DFT results

- (110)-oriented GeSiO4 surface (No. 109), thickness t = 8.6 Å: MACE-MPA-0 (machine-learned potential) surface energy 0.93 J/m^2
- Bi4AsTe4Cl (No. 12), atomically thin sheet, 1L: PBE+D3(BJ) conduction band minimum below the vacuum level 4.59 eV
- SiC (I-4m2), B substituting for C, under +1% of biaxial strain in the (001) plane, 1 in 27: vdW-DF-cx calculated largest energy gap near the Fermi level 0.874 eV, calculated energy separation between the highest filled and lowest empty states 0.000 eV; vs observed: undoped SiC (3C): band gap 2.3 eV (indirect; same value listed for 0 K and room temperature)
- HfZrS2TeSe (C2): HSE06 calculated bandgap 1.86 eV
- HfTa2Nb3N6 (No. 8): r²SCAN (remark: doubtful: it includes the strain energy of another functional's geometry) E_form -1.25 eV per atom
- (100)-oriented LaZnSbO surface (No. 129), thickness t = 8.4 Å: PBEsol surface energy 0.75 J/m^2
- Ni, thin film exposing the (10-10) face, ca. 9 Å thick, outermost nickel exchanged for gold: PBE calculated bandgap 0.00 eV
- CdAg (No. 123): vdW-DF-C09 (remark: doubtful: the cell and its end members may not have kept one structure) mixing energy relative to Cd and Ag in the Fm-3m structure -100.8 meV/atom
- fluorite-type PtAl2 (No. 225), neutral point defect Al_Pt, 48 atoms per supercell: LAK density of states within about 0.4 eV of the Fermi energy 0.351 states/eV per atom
- L1₁-ordered PtCu, neutral point defect Cu_Pt, 32 atoms per supercell: PBEsol density of states within about 0.4 eV of the Fermi energy 0.509 states/eV per atom
- InGa3S4 (No. 156), point defect Zn_In, substituted fraction x = 1/4: PBE+D3(BJ) (remark: doubtful) total spin magnetic moment of the cell 0.185 μ_B, maximum spin magnetic moment on a single atom 0.013 μ_B
- (11-20)-oriented Ge5Si surface (No. 156), H-capped slab of thickness 8.1 Å: HSE06@PBE calculated bandgap 1.64 eV
- (10-10)-oriented RuAl2 surface (No. 164), thickness t = 19.8 Å: PBE work function 4.26 eV
- (11-20)-oriented α-Zr surface (No. 194), thickness t = 4.8 Å: r²SCAN+rVV10 density of states within about 0.4 eV of the Fermi energy 1.439 states/eV per atom
- BaSrMgTeO6 (No. 216), point defect N_O, 8.33% N doping: PBEsol0 (remark: doubtful) calculated largest energy gap near the Fermi level 2.513 eV
- orthorhombic PtSi, neutral point defect V_Si, 32-atom cell, Si-rich growth conditions: PBEsol formation enthalpy 1.01 eV
- Ti2HfSnS8 (No. 21): PET-OMAD-S (machine-learned potential) V/N 22.5 Å³/atom
- Mn2STe (R3m), (11-20) surface, 6.3 Å film: PBE magnetization M 2.33 μB per atom
- MoWTe4 (No. 12), atomically thin sheet, layer count 2: rVV10 conduction band minimum below the vacuum level 3.93 eV
- rock-salt TaC: PBE (remark: doubtful) density of states within about 0.4 eV of the Fermi energy 0.302 states/eV per atom
- Ge4O2SeTe (No. 6): r²SCAN+rVV10 average distance from O to its 3 nearest neighbors 2.035 angstrom
- (001)-oriented NbIrSi surface (No. 62), thickness t = 3.6 Å: revPBE (remark: doubtful: it includes the strain energy of another functional's geometry) surface energy 2.53 J/m^2
- ScInGeSiO7 (P1): r²SCAN (remark: doubtful: it includes the strain energy of another functional's geometry) ΔH_mix relative to In2GeSiO7 (Cm) and Sc2GeSiO7 (Cm) 2.124 meV/atom
- (001)-oriented SiS2 surface (No. 205), thickness t = 5.7 Å: PW91 (remark: doubtful: the cells may differ in a second way, such as a distortion that only some of them made, so their differences needn't come from the stated change) calculated minimum direct band gap 1.077 eV
- Ni2In3 (P-3m1), (10-10) surface, 3.8 Å film: r²SCAN calculated bandgap 0.00 eV
- Be3Ga (P-6m2), neutral Ga vacancy, 48-atom cell, Be-rich: PBEsol (remark: doubtful) formation enthalpy -0.25 eV
- (010)-oriented WSiGe surface (No. 59), thickness t = 8.1 Å: r²SCAN work function 4.54 eV
- BCT-ZnO: RPBE calculated largest energy gap near the Fermi level 1.224 eV, calculated energy separation between the highest filled and lowest empty states 1.224 eV; vs observed: ZnO (phase not stated): band gap 3.2 eV (near room temperature)
- (11-20)-oriented AlBN2 surface (No. 156), thickness t = 4.3 Å: PBEsol surface energy 1.61 J/m^2
- TiSiC2 (No. 160), point defect Al_Si, substituted fraction x = 1/7: PBEsol a-axis lattice constant 3.187 angstrom, cell parameter along the c axis 15.99 angstrom, avg. dopant–NN distance (4 neighbors) 2.042 angstrom, volumetric strain based on volume per atom 1.171 %
- AuAgSb (No. 129), point defect Ni_Ag, substituted fraction x = 1/8: PBEsol a-axis lattice constant 4.247 angstrom, cell parameter along the c axis 6.720 angstrom, avg. dopant–NN distance (9 neighbors) 2.730 angstrom, volumetric strain based on volume per atom -2.138 %
- (100)-oriented Ni2GeSi surface (No. 4), thickness t = 14.0 Å: PW91 work function 4.48 eV